Computed values

We ran rev-vdW-DF2 on NH3 adsorbed on Ir(100) (remark: this method missed its lab check) and found that its binding energy to the surface (negative if bound) is -1.39 eV. When WF6 adsorbed on a fluorinated α-Al2O3(0001) surface bearing 5.1 terminal F/nm² and 5.1 bridging F/nm² (molecular adsorbate, areal density 0.73 nm⁻²) is calculated with ωB97M-V//r2SCAN+rVV10 (remark: not checked against measurements), the ΔE_ads (negative means binding) is -0.65 eV. We ran RPBE//rev-vdW-DF2 on SiH3SiH2SiH2 adsorbed on Si-terminated IrSi(011) (axes b < a < c) precovered with 4.4 PF3 per nm² (1.57 nm² cell) (remark: the same calculation in rev-vdW-DF2 missed its lab check on clean surfaces) and found that its formation energy referenced to gas-phase SiH4 and H2 is 1.25 eV. When a gain peak (mostly the Ge-H stretch of GeH bonded to Ge and two Si) in the infrared difference spectrum (after less before, reacting groups only, field normal to the surface, 20 cm-1 line width) of the step SiH2* → SiH* + H* (bridging neighbouring atoms of two dimers in one row (Ge and Ge)) on otherwise unpassivated Si(001)-2×1 with one Ge surface layer (2.4 nm² per periodic cell) is calculated with r2SCAN+rVV10 (remark: the product may have lower forms), the ν̃_harm is 2061 cm^-1. We ran r2SCAN on r2SCAN+rVV10 geometries on a surface Ta atom (bonded to H and 10 Ta, and to C and Si of the adsorbate; 0.1 Å above the adsorbate-free surface's top heavy atom) beside reacted SiMe2(NMe2)2 (split into C4H12NSi (on Ta), C2H5N (on Ta) and H (on Ta)) on clean Ta(110) surface (surface coverage 0.81 nm⁻²) (remark: other products may be lower) and found that its ground-state q_Bader(Ta) is 0.12 e and its Bader charge of Ta with the core hole (hole charge included) is -0.60 e. We ran RPBE//rev-vdW-DF2 on the reaction SiClCH3* → SiCH3* + Cl* on Co/Si-terminated CoSi2(110) and found that its forward barrier E_a,fwd, referenced to the adsorbed reactant is 0.22 eV. We ran DFT-PBEsol on the band of the antisymmetric Al-N stretch of NH bonded to three Al (one mode per cell) at the reacting site after the step N-H* + Hf(NEtMe)4 → N-Hf(NEtMe)3* + HNEtMe on NH2/H-terminated AlN(10-10) (one NH2 on each surface Al, one H on each surface N) (0.9 nm² per periodic cell) (remark: not checked against measurements; the product may have lower forms; rough, from few k-points) and found that its IR band intensity per simulation cell (sum over both field directions parallel to the surface) is 230 km/mol. When a substitutional Cd impurity at the Sb site in stibnite Sb2S3 (Wyckoff 4c, CN = 6 (S), d_avg = 2.84 Å) is calculated with DFT-HSE06 (remark: not checked against measurements), the (+/−) thermodynamic transition level above the valence band edge is 0.50 eV and the (+/−) thermodynamic transition level below the conduction band edge is 1.33 eV. When an In atom (with a share of the trapped electrons; neighbours O at 2.05, 2.13 and 2.23 Å; nearest metal In at 3.00 Å; 4.37 Å from the defect) at interstitial H (charge -1; as a hydroxyl; nearest metals In at 2.3 Å, In at 2.6 Å, In at 2.7 Å, In at 2.9 Å and In at 3.0 Å) in non-crystalline In2O3 is calculated with LAK on r2SCAN geometries (remark: such values missed their lab check, which had only other elements; a learned potential made the glass; metals trap two of the electrons, and in HSE06 such forms are almost never as stable as charge +1; includes a lasting rearrangement of the glass), the ¹¹⁵In quadrupolar coupling constant C_Q is -300 MHz and the electric field gradient asymmetry parameter is 0.51. We ran PBEsol on r2SCAN geometries on a substitutional Hf impurity at the Al site in cubic PtAl2 (space group Fm-3m) (chemical-potential range limited by precipitation of the pure elements or by vacancies forming spontaneously, without other compounds as competing phases) (remark: not checked against measurements) and found that its solution energy of Hf under Pt-rich conditions, relative to bulk Hf is -0.87 eV and its solution energy of Hf under Al-rich conditions, relative to bulk Hf is 0.43 eV. When a substitutional Be impurity at the Ga site in monoclinic Ga2O3 (tetrahedrally coordinated Ga site, q = +1, without scattering by free carriers, orientation-averaged) is calculated with r2SCAN + T-matrix and Boltzmann transport (remark: this method missed its lab check on dopants that give free carriers; the defect's scattering is probably a little low), the n_defect for a 10% reduction in κ_L at room temperature is 2.8e+19 cm^-3 and the n_defect for a 50% reduction in κ_L at room temperature is 4.4e+20 cm^-3. When an H on metal at an O vacancy holding one H (charge +1) in amorphous In-Ga-Zn oxide (In:Ga:Zn = 1:2:1) is calculated with LAK on r2SCAN geometries (remark: such values missed their lab check, which had only other elements; a learned potential made the glass; some sites include a lasting rearrangement of the glass), the ²H C_Q magnitude (mean of 24 sites) is 0.071 MHz, the smallest ²H NMR quadrupolar coupling magnitude C_Q in a set of 24 sites is 0.042 MHz, the magnitude of the ²H NQCC C_Q, highest of 24 sites is 0.092 MHz, the standard deviation (1σ) of the magnitude of the ²H quadrupolar coupling constant C_Q over 24 sites is 0.014 MHz, the size of the quadrupole coupling C_Q of ²H, mean over the 8 sites where it's bonded to 1 Ga is 0.077 MHz and the average of abs(C_Q) for hydrogen-2 over the 3 sites where it is bound to 1 Ga and 1 Zn is 0.077 MHz.